Simulation summary

Within SevenNet-l3i5 (machine-learned potential), TiNb3Ru4 in Cmmm is found to have a bulk modulus B0 of 241 GPa.